Calculated properties

Compound; Symmetry; Case; Method; Electronic DOS in a window of about ±0.4 eV centered on the Fermi energy [states/eV per atom]
LaNi2In; Pmma; -; DFT-PBEsol; 0.644
Al2Mg2Zn; P2/m; -; DFT-PBEsol; 0.408
CrV5; Cmmm; -; DFT-PBEsol; 1.413
AlLaMgY; P4mm; -; revTPSS; 0.781
Co2Si3V; R3m; -; r2SCAN+rVV10; 0.454
Cu3Ni3Ti4; Cmme; 2 + 2 superlattice; DFT-PBEsol; 0.845
Ge2HfTi2Zr; P4mm; 1 + 1 superlattice; DFT (r2SCAN); 0.749
orthorhombic NiSiTi; Pnma; -; hybrid DFT (HSE06); 0.222